DFT results

We ran ωB97X-D3(BJ) on the gas-phase ligand exchange HfF4 + SiCl4 → HfClF3 + SiCl3F and found that its r(Hf–F) of the reacting bond in the first reactant is 1.90 Å, its Mayer bond order of the reacting Hf-F bond in the first reactant is 0.98, its Hirshfeld stockholder charge of the first reactant's hafnium atom is 1.07 e, its bond distance d(Si–Cl) (reactant 2, reacting bond) is 2.02 Å, its Mayer bond index for the Si-Cl bond that reacts in the second reactant is 1.25 and its charge on the silicon centre in the second reactant by Hirshfeld partitioning is 0.34 e.